| Crystal | System | Functional | Remark | Result |
|---|---|---|---|---|
| reaction cyclo[C(CH2CH3)CH2CH2CHCH]* → EtCpH* + H* on Al/Ni-terminated NiAl(110) | EtCpH: 1-ethylcyclopentadiene | r2SCAN+rVV10//rev-vdW-DF2 | the same calculation in rev-vdW-DF2 missed its lab check | reaction barrier measured from the adsorbed reactant 0.63 eV |
| the reaction PF3* → PF2* + F* on Al/Rh-terminated RhAl(110) | - | RPBE//rev-vdW-DF2 | - | reaction barrier measured from the adsorbed reactant 1.02 eV; apparent activation energy relative to the gas-phase reactant -0.17 eV |
| the reaction MoN(CO)* → MoN* + CO* on Mo(110) | - | optB88-vdW//rev-vdW-DF2 | the same calculation in rev-vdW-DF2 missed its lab check; the saddle is mainly another motion than the bond's breaking; the top lies below the separated reactants or products | reaction barrier measured from the adsorbed reactant 0.54 eV |
| Ru(10-15): cyclo[C(CC)CCC(CH2)CHCH]* → cyclo[C(CC)CCC(CH)CHCH]* + H* | - | rev-vdW-DF2 | this method missed its lab check | reaction barrier measured from the adsorbed reactant 0.81 eV |